Calculated properties

We ran PBE+D3(BJ) on ordered GaTe0.5Se0.5 in P-3m1 (uniaxial strain ε = -3.6% along [0001]) and found that its lattice constant a is 3.954 Å, its lattice constant c is 15.68 Å, its density is 5.415 g/cm³, its mean distance to the nearest neighbour is 2.507 Å, its shortest distance from Se to its first shell of neighbours is 2.526 Å and its longest distance from Se to its first shell of neighbours is 2.526 Å. We ran PET-OMat-S (machine-learned potential) on La2CdPb in Amm2 and found that its volume is 33.3 Å³/atom.